{"formula": "NiAs-type IrSn", "xc": "optB88-vdW", "remark": "without LO-TO splitting", "maximum zone-center phonon frequency (no LO-TO splitting) [1/cm]": 165}
{"formula": "tetragonal RbMgSb", "sg": "No. 129", "case": "under 1.5 GPa pressure", "xc": "DFT (PBEsol)", "remark": "without LO-TO splitting", "maximum zone-center phonon frequency (no LO-TO splitting) [1/cm]": 269}
{"formula": "rhombohedral CoPtF₆", "sg": "No. 148", "case": "(10-10) plane strained biaxially by +0.8%", "xc": "HSE06 hybrid DFT", "remark": "without LO-TO splitting", "maximum zone-center phonon frequency (no LO-TO splitting) [1/cm]": 628}
{"formula": "monoclinic Li₂Sc₂STe₃", "sg": "No. 5", "case": "lattice parameters set to Li₂In₂STe₃ values", "xc": "DFT (PBEsol)", "remark": "without LO-TO splitting", "maximum zone-center phonon frequency (no LO-TO splitting) [1/cm]": 333}
{"formula": "trigonal Na₂CaO₂", "sg": "No. 164", "xc": "PET-OMat-S+D3(BJ) (machine-learned potential)", "remark": "without LO-TO splitting", "maximum zone-center phonon frequency (no LO-TO splitting) [1/cm]": 418}
{"formula": "PbSiAs2", "sg": "I-42d", "xc": "DFT-LDA", "remark": "without LO-TO splitting", "maximum zone-center phonon frequency (no LO-TO splitting) [1/cm]": 405}
{"formula": "orthorhombic W₃VC₄", "sg": "No. 38", "xc": "PET-MAD-S 1.6 (machine-learned potential)", "remark": "without LO-TO splitting", "maximum zone-center phonon frequency (no LO-TO splitting) [1/cm]": 730}
{"formula": "CdZnSeTe", "sg": "I212121", "case": "at 4 GPa", "xc": "DFT (PBEsol)", "remark": "without LO-TO splitting", "maximum zone-center phonon frequency (no LO-TO splitting) [1/cm]": 230}
{"formula": "tetragonal HfZrSn", "sg": "No. 107", "xc": "PET-OMat-S (machine-learned potential)", "remark": "without LO-TO splitting", "maximum zone-center phonon frequency (no LO-TO splitting) [1/cm]": 186}
{"formula": "tetragonal Cu₂MgGeSe₄", "sg": "No. 82", "xc": "r2SCAN meta-GGA", "remark": "without LO-TO splitting", "maximum zone-center phonon frequency (no LO-TO splitting) [1/cm]": 293}
{"formula": "monoclinic Ag₂ZnSiO₄", "sg": "No. 7", "case": "+0.5% uniaxial strain parallel to [001]", "xc": "HSE06 hybrid DFT", "remark": "without LO-TO splitting", "maximum zone-center phonon frequency (no LO-TO splitting) [1/cm]": 930}
{"formula": "CaSnO3", "sg": "R-3", "xc": "DFT (PBEsol)", "remark": "without LO-TO splitting", "maximum zone-center phonon frequency (no LO-TO splitting) [1/cm]": 601}
{"formula": "rhombohedral KBiSe₂", "sg": "No. 160", "case": "under 1.5 GPa pressure", "xc": "r2SCAN meta-GGA", "remark": "without LO-TO splitting", "maximum zone-center phonon frequency (no LO-TO splitting) [1/cm]": 166}
{"formula": "orthorhombic SnSi₅C₆", "sg": "No. 25", "xc": "r2SCAN meta-GGA", "remark": "without LO-TO splitting", "maximum zone-center phonon frequency (no LO-TO splitting) [1/cm]": 897}
{"formula": "tetragonal Ba₂SeTe", "sg": "No. 123", "xc": "DFT (PBEsol)", "remark": "without LO-TO splitting", "maximum zone-center phonon frequency (no LO-TO splitting) [1/cm]": 123}
{"formula": "rhombohedral Sn₅Pb₄Si", "sg": "No. 160", "xc": "r2SCAN meta-GGA", "remark": "without LO-TO splitting", "maximum zone-center phonon frequency (no LO-TO splitting) [1/cm]": 312}